aqueous cleavage of the Si-O bond of Si(OSi(OH)3)F2-OSi(OH)3 (a cluster model of SiO2) by HF, 3 further explicit waters, etchant at 1 mol/L, associative path | LC-ωPBE-D3(BJ)/SMD//B3LYP-D4 (remark: this method missed its lab check; in ωB97M-V/SMD it lies below a neighboring minimum, so is no barrier from that side) | ΔG‡(TS2, H transfer) measured from the separated reactants at 25 °C 24.5 kJ/mol